First-principles data

When the boron–nickel anti-site defect pair in τ-Ni20AlB14 (charge: 0) is calculated with r2SCAN, the close anti-site pair energy is 1.89 eV.
We ran r2SCAN+U on O and P on each other's sites in NiP4O11 in P21/c (charge: 0) (remark: ends as another defect, in which an exchanged atom lies far from the site that it was given) and found that its close anti-site pair energy is 7.50 eV.